[vdW-DF2] Pt2SSe2Te [Pm] (remark: doubtful: it includes the strain energy of another functional's geometry): mixing enthalpy with respect to P3m1 PtSeTe and P3m1 PtSeS = -0.422 meV atom⁻¹